Simulation summary

Task: estimate the r²SCAN result for amorphous ZnSnO3 with one added Cu atom (charge state +1, ground-state site in each structural model, averaged over models) (remark: this method missed its lab check; a learned potential made the glass).
Answer: shortest interatomic distance from Cu 1.83 Å

Task: estimate the r²SCAN result for amorphous Si4O5N2 with one added Cu atom (charge state +1, ground-state site in each structural model, averaged over models) (remark: this method missed its lab check; a learned potential made the glass).
Answer: shortest interatomic distance from Cu 1.88 Å

Q: What does PBEsol give for Cu at an Ru lattice site, (0001)⟨11-20⟩ edge dislocation, in Ru (P63/mmc, hexagonal) (b = 1/3⟨11-20⟩, line direction ⟨1-100⟩, slip plane (0001), one defect per 9.3 Å of dislocation line)?
A: The Cu nearest-neighbour distance in bulk is 2.64 Å and the q_Löwdin(Cu), bulk is 0.59 e.

Q: What does r²SCAN give for an added Cu atom in a-SiBCN (8% H) (charge state +1, ground-state site in each structural model, averaged over models) (remark: this method missed its lab check; the glass is a bond-switching model; the guest binds to a flaw of the glass in some cells)?
A: The shortest interatomic distance from Cu is 1.94 Å.

Task: estimate the r²SCAN result for amorphous HfO2 with one added Cu atom (charge state +1, ground-state site in each structural model, averaged over models) (remark: this method missed its lab check; a learned potential made the glass).
Answer: shortest interatomic distance from Cu 1.88 Å

Q: What does r²SCAN give for substitutional Cu on the Ge site at the 30° Shockley partial dislocation in Ge (Fd-3m, cubic) (Burgers vector 1/6⟨112⟩, line along ⟨110⟩, glide plane (111), core structure: glide set, with its core atoms paired along the line, one defect per 16.1 Å of line)?
A: The shortest interatomic distance from Cu in the bulk crystal (charge state -2) is 2.3 Å, the net charge on the copper atom from Löwdin population analysis, for the bulk defect with total charge -2 is 0.80 e and the m_Hirshfeld(Cu) in the bulk, q = -2 is 0.14 Bohr magnetons.

Q: What does r²SCAN give for an interstitial Cu atom in OSG (SiCOH) with two methyl groups per three Si atoms (charge state -1, ground-state site in each structural model, averaged over models) (remark: this method missed its lab check; the glass is a bond-switching model)?
A: The shortest interatomic distance from Cu is 1.51 Å.

Task: estimate the r²SCAN result for perfect 60° dislocation with an interstitial Cu at its core, in Si (Fd-3m, cubic) (Burgers vector 1/2⟨110⟩, line along ⟨110⟩, glide plane (111), core structure: glide set, with a 5/7 ring and its core atoms paired along the line, one defect per 15.4 Å of line).
Answer: dNN(Cu) at the dislocation core, q = +1 2.35 Å, Löwdin charge on Cu at the dislocation core in charge state +1 0.79 e, distance of the lowest-energy site from the dislocation core centre, charge state +1 1.5 Å and excess Voronoi volume of its most stable site in the clean dislocation core, for charge state +1 3.6 %

Q: What does r²SCAN give for interstitial Cu atom at an edge-type threading dislocation (a-type) in GaN (P63mc, hexagonal) (Burgers vector 1/3⟨11-20⟩, line along [0001], glide plane (1-100), core structure: 5/7 ring, one defect per 10.4 Å of line)?
A: The shortest interatomic distance from Cu in the bulk crystal (charge state +1) is 1.99 Å and the net charge on the copper atom from Löwdin population analysis, for the bulk defect with total charge +1 is 0.98 e.

Q: What does r²SCAN give for amorphous Ta2O5 with one added Cu atom (charge state +1, ground-state site in each structural model, averaged over models) (remark: this method missed its lab check; a learned potential made the glass)?
A: The shortest interatomic distance from Cu is 1.88 Å.

Q: What does r²SCAN give for amorphous Hf2Si2O5N2 with one added Cu atom (charge state +2, ground-state site in each structural model, averaged over models) (remark: this method missed its lab check; a learned potential made the glass)?
A: The shortest interatomic distance from Cu is 1.92 Å.

Task: estimate the r²SCAN result for an additional copper atom in an a-C:H matrix with 36 atomic percent hydrogen (charge state +1, ground-state site in each structural model, averaged over models) (remark: this method missed its lab check; the glass is a bond-switching model).
Answer: shortest interatomic distance from Cu 2.02 Å